Computed values

crystal, case, method, remark, Rh 3d5/2 core-level binding energy relative to E_F (calibrated against one experimental peak) [eV], Rh 3d5/2 BE shift from the substrate signal [eV], "Rh 3d5/2 XPS shift due to initial-state effects, measured from the substrate's own peak [eV]", final-state relaxation term in BE(Rh 3d5/2) − BE(substrate Rh 3d5/2) [eV]
clean Rh(111), "surface Rh atom (bonded to H and 9 Rh; level with the adsorbate-free surface's top heavy atom; one of 2 alike) beside the adsorbed product of the step NMe2* → MeN=CH2* + H* (earlier: NMe2 is adsorbed alone), adsorbed at an areal density of 1.01/nm²", r2SCAN ΔSCF on r2SCAN+rVV10 geometries, "its lab check passed, but had no case like this; the product may have lower forms", 306.81, -0.41, -0.46, 0.05